First-principles data

* Ca<sub>2</sub>Au<sub>9</sub>Zn<sub>3</sub> in C222: DFT (r2SCAN) interband contribution to ε<sub>2</sub> at 0.5 eV 53, interband contribution to ε<sub>2</sub> at 0.75 eV 41, interband contribution to ε<sub>2</sub> at 1 eV 40, interband contribution to ε<sub>2</sub> at 1.25 eV 31, interband contribution to ε<sub>2</sub> at 1.5 eV 27, interband contribution to ε<sub>2</sub> at 2 eV 17
* FePt<sub>2</sub>Cu in R-3m: DFT (r2SCAN) mean Bader effective charge Q<sub>B</sub> of Fe 0.64 e, mean Bader effective charge Q<sub>B</sub> of Pt -0.47 e, mean Bader effective charge Q<sub>B</sub> of Cu 0.29 e
* C<sub>13</sub>H<sub>16</sub>O<sub>5</sub> in C2: r2SCAN+rVV10 electron effective mass m* 4.50 m_0
* SnSb4Se7 in P21/m: r2SCAN+rVV10 shifted to the HSE06 gap refractive index extrapolated to infinite wavelength 3.95, clamped-ion dielectric permittivity ε(∞) 15.6, optical constant n at 589 nm 5.22, Δn (long-wavelength limit) 0.708, double refraction for 589 nm light 2.023, photon energy at which the direct absorption coefficient reaches 1 μm⁻¹ 1.14 eV
* Tl<sub>5</sub>I<sub>4</sub>Cl in I4: r2SCAN+rVV10 shifted to the HSE06 gap calculated excess of the optical onset over the energy gap 0.06 eV, photon energy at which the direct absorption coefficient reaches 10 μm⁻¹ 3.49 eV, α<sub>dir</sub>(589 nm) 0.00 per μm, theoretical maximum power conversion efficiency of a 0.5 μm thick solar cell from direct absorption 7.5 %
* Ta<sub>4</sub>Mn<sub>2</sub>N in Fd-3m: DFT (r2SCAN) net magnetic moment μ 0.00 μ_B/atom
* Ti<sub>6</sub>Pd<sub>5</sub>Pt in Immm: DFT (r2SCAN) volume 15.4 Å^3/atom
* C<sub>12</sub>H<sub>8</sub>FeN<sub>10</sub> in C2/m: r2SCAN+rVV10 iron 3d occupation number per atom 6.5, Fe 3d-band center vs. VBM (occupied states) -1.26 eV, carbon 2p occupation number per atom 2.3, C 2p-band center vs. VBM (occupied states) -5.94 eV, nitrogen 2p occupation number per atom 3.2, N 2p-band center vs. VBM (occupied states) -5.04 eV
* BaCuInS<sub>3</sub> in Cmcm: DFT (r2SCAN) mean Bader effective charge Q<sub>B</sub> of Ba 1.48 e, mean Bader effective charge Q<sub>B</sub> of Cu 0.44 e, mean Bader effective charge Q<sub>B</sub> of In 1.46 e, mean Bader effective charge Q<sub>B</sub> of S -1.13 e
* CoTaTe<sub>2</sub> in P3m1: r2SCAN+rVV10 electron effective mass m<sub>n</sub>* (density of states) 3.9 m_0, N<sub>C</sub> (300 K) 1.9e+20 cm⁻³, splitting between the lowest and second-lowest conduction bands 1.16 eV, effective hole mass 1.3 m_0, hole DOS effective mass 2.6 m_0, hole effective density of states (Nv) at room temperature 1e+20 cm⁻³
* NdZnTl in P6<sub>3</sub>/mmc: DFT (r2SCAN) R(450 nm) 46 %, R(550 nm) 46 %, R(633 nm) 50 %, R(650 nm) 51 %
* NH<sub>4</sub>InBr<sub>4</sub> in I4<sub>1</sub>/a: r2SCAN+rVV10 shifted to the HSE06 gap refractive index extrapolated to infinite wavelength 1.79, clamped-ion dielectric permittivity ε(∞) 3.22, optical constant n at 589 nm 1.84, Δn (long-wavelength limit) 0.004, double refraction for 589 nm light 0.006, ν<sub>d</sub> 25
* C<sub>22</sub>H<sub>24</sub>Eu<sub>2</sub>O<sub>16</sub> in P-1: r2SCAN+rVV10 bulk/shear modulus ratio 2.54, longitudinal wave velocity 4.50 km/s, transverse acoustic velocity 2.28 km/s, Debye velocity 2.56 km/s, Debye temperature 357 K, glass limit of κ<sub>lat</sub> 1.1 W m⁻¹ K⁻¹
* Fe<sub>2</sub>Pt in Immm: DFT (r2SCAN) unscreened intraband plasma energy 6.30 eV, unscreened plasma energy (minimum over polarisation directions) 6.20 eV, energy of the lowest-lying plasmon 21.97 eV, localised surface plasmon Q factor (−ε<sub>1</sub>/ε<sub>2</sub>) for 633 nm light 0.18, solar energy absorption of an opaque layer 36 %, T<sub>vis</sub> of a 10 nm film 20 %
* Rh4AuZnGa2 in P4/mmm: DFT (r2SCAN) gallium 4s occupation number per atom 1.2, mean energy of the filled gallium 4s states measured from the Fermi level -7.11 eV, gallium 4p occupation number per atom 2.2, mean energy of the filled gallium 4p states measured from the Fermi level -3.92 eV
* K<sub>4</sub>Nb<sub>2</sub>S<sub>11</sub> in Pca2<sub>1</sub>: hybrid DFT (HSE06) calculated smallest direct gap 2.28 eV, calculated band gap with SOC 2.27 eV
* UReB<sub>4</sub> in Pbam: DFT (r2SCAN) largest spin magnetic moment in an atom-centered sphere 1.37 μ_B, ΔE (lowest non-altermagnetic order minus lowest altermagnetic order) -38 meV per magnetic atom
* Ba<sub>6</sub>Ga<sub>5</sub>O in R-3c: DFT (r2SCAN) g(E<sub>F</sub>) 0.40 per eV per atom
* Sr<sub>3</sub>Pd<sub>6</sub>In<sub>2</sub> in Im-3m: DFT (r2SCAN) interband contribution to ε<sub>2</sub> at 0.5 eV 86, interband contribution to ε<sub>2</sub> at 0.75 eV 35, interband contribution to ε<sub>2</sub> at 1 eV 24, interband contribution to ε<sub>2</sub> at 1.25 eV 24, interband contribution to ε<sub>2</sub> at 1.5 eV 18, interband contribution to ε<sub>2</sub> at 2 eV 12
* Ac<sub>2</sub>GaAlO<sub>6</sub> in Fm-3m: DFT (r2SCAN) energy offset between the first and second valence bands 0.00 eV
* Ba<sub>5</sub>Sr<sub>2</sub>Ca in Pmc2<sub>1</sub>: DFT (r2SCAN) formation energy 0.01 eV atom⁻¹
* In3PaSn2Te6 in C2/m: r2SCAN+rVV10 average Bader volume per In atom 29.1 Å^3, average Bader volume per Pa atom 22.9 Å^3, average Bader volume per Sn atom 26.1 Å^3, average Bader volume per Te atom 40.1 Å^3
* HfPtZn<sub>11</sub> in C2/m: DFT (r2SCAN) g(E<sub>F</sub>) 0.26 per eV per atom
* Mg<sub>3</sub>Au<sub>6</sub>In in P2<sub>1</sub>/m: DFT (r2SCAN) free-carrier plasma frequency 5.91 eV, RMS Fermi velocity 9.63 ×10⁵ m/s, λ × ρ<sub>0</sub> 14.4 ×10⁻¹⁶ Ω m², ω<sub>p</sub>,min 5.25 eV, maximum Drude plasma frequency 6.72 eV, product of bulk resistivity and mean free path (ρ<sub>0λ</sub>) along the optimal axis 11.3 ×10⁻¹⁶ Ω m²